Calculated properties

r2SCAN predicts that Mg2AgGaAl (space group P21/m) has an interband ε2 (0.5 eV) of 63, an interband ε2 (0.75 eV) of 48, an interband ε2 (1 eV) of 33, an interband ε2 (1.25 eV) of 33, an interband ε2 (1.5 eV) of 38 and an interband ε2 (2 eV) of 44.